{"compound": "TaNbB4", "space_group": "Pmmm", "system": "compare: mixture", "method": "RPBE against the same mixture", "RPBE energy relative to the mixture of competing phases [meV per atom]": 25}